Calculated properties

Task: estimate the HSE06 result for scandium-doped ZrO2 in the polar Pca2_1 phase, Sc on 6.25% of cation sites with compensating V_O on 1.56% of O sites (fully relaxed Zr30Sc2O63 supercell, one special quasi-random structure) (remark: not checked against measurements).
Answer: calculated bandgap energy (counting any defect levels) 5.01 eV